DFT results

Compound, Symmetry, Method, Result
TiV2Pt9, P4/mmm, DFT-r2SCAN, ΔEf -0.7 eV atom⁻¹
TaRh3Zn2, "P4/mmm, No. 123", DFT-r2SCAN, bare intraband plasma frequency ħω_p 2.89 eV; smallest principal value of unscreened ħω_p 2.76 eV; first (lowest) plasmon energy 13.64 eV; solar absorptance αs (opaque) 46 %; VLT (10 nm film) 26 %; hyperbolic bandwidth 0.00 eV
SrAgCrSe3, P21/m, r2SCAN shifted to the HSE06 gap, theoretical absorption edge offset above Eg 0.52 eV; photon energy at which the direct absorption coefficient reaches 10 μm⁻¹ 1.93 eV; 589 nm absorption coefficient due to k-conserving transitions 21 per μm; ideal PCE at 0.5 μm absorber thickness (direct transitions only) 19.6 %
Ba3O2(AsO4), "Cmc2_1, No. 36", DFT-r2SCAN, spontaneous magnetization 0.059 T
AuRh(SO4)2, "C2/m, No. 12", r2SCAN shifted to the HSE06 gap, theoretical absorption edge offset above Eg 0.13 eV; photon energy at which the direct absorption coefficient reaches 10 μm⁻¹ 3.11 eV; 589 nm absorption coefficient due to k-conserving transitions 0.00 per μm; ideal PCE at 0.5 μm absorber thickness (direct transitions only) 8.9 %
double perovskite Sr2ErMoO6, -, r2SCAN+U, onset of opposite-spin states below the top of the valence band 1.85 eV; width of the fully spin-polarized energy window above the CBM 0.54 eV
CuCdF6, "R-3, No. 148", DFT-r2SCAN, local magnetic moment on Cu 0.65 Bohr magnetons
La7Pt2S2, Imm2, DFT-r2SCAN, 3p-projected electron count per S site in the occupied bands 4.6; occupied S 3p band center relative to the Fermi level -4.43 eV